Computed values

When bis(ethylcyclopentadienyl)ruthenium adsorbed on OH- and NH-terminated β-Si3N4(0001) (6.0 OH/nm², 6.0 NH/nm²) (in-plane cell area 1.50 nm², pressure of the gas 10 Pa) is calculated with transition-state theory on r²SCAN+rVV10 (remark: not checked against measurements; the slab has a lower form), the log10 of the equilibrium fractional coverage by the intact molecule, ignoring reactions (250 °C) is -6.2.
We ran transition-state theory on optB88-vdW//r²SCAN+rVV10 on tricarbonyl(trimethylenemethane)ruthenium adsorbed on a full inhibitor layer of C6H6 (bound by C6H6 → C6H6*; 2.5 per nm²), less one molecule per cell, on bare Ru(0001) (1.57 nm² cell, gas at 10 Pa) (remark: not checked against measurements; with estimated vibrations) and found that its log10 of the equilibrium fractional coverage by the intact molecule, ignoring reactions (250 °C) is 0.0.
We ran transition-state theory on optB88-vdW//r²SCAN+rVV10 on methanethiol adsorbed on methyl-functionalized amorphous SiO2 (model of SiOCH) with 2.8 Si-CH3/nm² and 1.4 OH/nm² (in-plane cell area 1.45 nm², pressure of the gas 10 Pa) (remark: not checked against measurements; one patch of a glass that a learned potential made; the slab may have a lower form) and found that its log10 of the equilibrium fractional coverage by the intact molecule, ignoring reactions (250 °C) is -5.8.
We ran transition-state theory on optB88-vdW//r²SCAN+rVV10 on tricarbonyl(cycloheptatriene)molybdenum adsorbed on a full inhibitor layer of acetylacetone (enol) (bound by Hacac + OH* → C5H7O2* + H2O; 3.6 per nm²) on amorphous Al2O3 with 7.2 OH/nm² (in-plane cell area 1.11 nm², pressure of the gas 10 Pa) (remark: not checked against measurements; one patch of a glass that a learned potential made; the slab has a lower form; with estimated vibrations) and found that its log10 of the equilibrium fractional coverage by the intact molecule, ignoring reactions (250 °C) is -6.7.